Calculations on P migration by the interstitial mechanism in TiAlN2 [I41/amd] (at rest P takes a site of N and pushes that atom out, at the highest saddle for diffusion within the (001) plane, P next to 2 N and 1 Al, host Al displaced off the lattice sites) with DFT-r2SCAN yield a shortest P-N distance of 1.71 Å, a shortest P-Al distance of 2.05 Å, a distance of P from the nearest ideal Al site (a vacated one) of 1.15 Å and a length of P's hop of 0.68 Å.